Computed values

layered hexagonal (held flat) AlN with Zn on 8.33% of the cation sites and Ti on 8.33% of the cation sites, clamped to the wurtzite phase's (0001) plane at +2% biaxial strain, one quasi-random Al40Zn4Ti4N48 cell
functional: DFT (PBEsol)
remark: not checked against measurements
energy relative to the wurtzite film: 189.3 meV per formula unit

surface step Rh(acac)3* → Rh(acac)2* + acac* on a slab of Rh(111) carrying 3.2 preadsorbed C2H5 per nm², 1.57 nm² cell, acac: acetylacetonate
functional: harmonic transition-state theory on rev-vdW-DF2
remark: this method missed its lab check on clean surfaces' barriers; DFT didn't follow the whole path; may be too fast, as any rise to the separated fragments isn't counted
log10 of the forward rate constant in s⁻¹ (200 °C): -1.9
log10 of the forward rate constant in s⁻¹ (300 °C): 0.8
log10 of the forward rate constant in s⁻¹ (400 °C): 2.8

the reaction SiCl4* → SiCl3* + Cl* on Si-terminated NiSi2(111) precovered with 1.7 PF3 per nm², 1.15 nm² cell
functional: RPBE//rev-vdW-DF2
remark: only an estimate, as no saddle converged; the reactant is unbound in this method, so this means little
activation barrier from the adsorbed reactant: 0.89 eV

GaAlAs2:Zn (P-4m2, [Zn] = 6.8×10²⁰ cm⁻³, 6.25% of Ga sites), periodically doped ordered alloy, neutral impurities, r2SCAN cell parameters from before doping
functional: r2SCAN meta-GGA
remark: not checked against measurements
change from spin-orbit coupling in the Fermi level's depth in the band (undoped host with as many holes in rigid bands): 0.087 eV